First-principles data

## tetragonal Na2Li2PdH4 (I4/mmm)
phonons alone in r²SCAN, at 300 K results
mean free path of conduction electrons at 300 K with the r2SCAN meta-GGA: 30.9 nm

## trigonal Na2Li3Cu2Ge2 (P-3m1)
PBE results
E_f: -0.19 eV/atom

## monoclinic Sr2Hf(CN2)4 (C2/m)
HSE06 results
calculated minimum direct energy gap: 3.92 eV

## rhombohedral Ca3GeS4 (R3m)
a calculation of effective masses (r²SCAN on HSE06's structure, without spin-orbit coupling) results
m_h* along the lightest direction: 0.20 m_e
m_h* along the heaviest direction: 0.28 m_e
energy separation to the next band at the valence band maximum: 2.66 eV
smallest vertical gap to the next band up among states near the conduction band edge: 0.40 eV
minimum energy spacing between the highest and second-highest valence bands near the band edge: 2.54 eV
highest conduction- or valence-band effective mass m* in any direction with the r2SCAN functional: 0.34 m_e

## La6SnSb (Fm-3m)
r²SCAN+rVV10 results
volume per atom: 31.1 Å3/atom

## monoclinic IrI2Cl (C2/m)
r²SCAN+rVV10 results
magnetization M: 0.00 μB per atom

## hexagonal LaPdAs (P6_3/mmc)
r2SCAN results
magnetization M: 0.00 μB per atom

## Cs4ZrTe3Se (Pnma)
r²SCAN+rVV10 results
E_f: -1.37 eV/atom

## hexagonal NaBaP (P-62m)
r²SCAN+rVV10, with polar phonons by Feynman's polaron results
effective mass of the large hole polaron: 0.477 m_e

## tetragonal AgBr5Cl4 (P-4)
r²SCAN+rVV10 results
calculated minimum direct energy gap: 1.91 eV

## orthorhombic Ca2Pd (Pnma)
r2SCAN results
E_f: -0.51 eV/atom

## triclinic Pb5Te3I4 (P-1)
r²SCAN+rVV10 results
D_calc: 6.73 g/cc
energy relative to competing phases: 54 meV/atom
cohesive energy E_c: 2.96 eV/atom

## orthorhombic RhI2Cl (Cmc2_1)
HSE06 results
calculated electronic band gap: 1.89 eV

## hexagonal Li2SmCuAs2 (P6_3mc), temperature: 300
Boltzmann equation in PET-OMat, on a structure that the potential relaxed and DFT didn't results
κ_C/(κ_P + κ_C) at 300 K (phonon BTE, ML potential): 2 %
Γ_4ph/Γ_total of heat-carrying modes (300 K, BTE, ML potential): 8 %
Λ_50 at 300 K (phonon BTE, MLIP): 36.6 nm

## orthorhombic Ca2HgAsP (Cmc2_1)
DD-r²SCANH with spin-orbit coupling results
energy by which the lowest direct gap exceeds the band gap with the DD-r2SCANH functional: 0.00 eV

## fergusonite YNbO4 (C2/c)
r²SCAN+rVV10 results
magnetization M: 0.00 μB per atom